Simulation summary

[RPBE] Ti solute at the Σ9 (221)[1-10] STGB in bcc Mo, 1.12 solutes per nm² of boundary (remark: the same calculation in r2SCAN missed its lab check): min. E_seg, E(most stable segregation site) − E(most stable site in bulk Mo) = -0.27 eV